When La$_2$CoNiO$_6$ (lanthanum cobalt nickel oxide) in R-3, No. 148 is calculated with PBEsol (remark: doubtful), the cell volume per atom is 11.0 Å³ per atom. When PtS$_2$Cl$_6$ in P-1, No. 2 (at 8 GPa) is calculated with optB88-vdW, the cell volume per atom is 20.0 Å³ per atom. When CuAu2AgIn in P3m1 is calculated with PBEsol, the cell volume per atom is 18.3 Å³ per atom. When Sr$_2$GeO$_4$ (strontium orthogermanate) in P2$_1$/m, No. 11 (at 6 GPa) is calculated with vdW-DF3-opt1, the cell volume per atom is 14.1 Å³ per atom. When CSi$_7$ in Amm2, No. 38 is calculated with r2SCAN, the cell volume per atom is 17.4 Å³ per atom. We ran GAM on NbPd2 in Immm and found that its cell volume per atom is 16.2 Å³ per atom. We ran r2SCAN+D3(BJ) on ordered Ga$_{1.5}$Al$_{0.5}$O$_3$ in R-3, No. 148 and found that its cell volume per atom is 9.5 Å³ per atom. When CaMgAgLa intermetallic in Imm2, No. 44 is calculated with PBEsol, the cell volume per atom is 27.3 Å³ per atom.